Calculated properties

[r2SCAN] Mo2SiP (space group Pmc21), 1 + 1 superlattice: mean distance from Si to its 8 nearest neighbours = 2.557 Å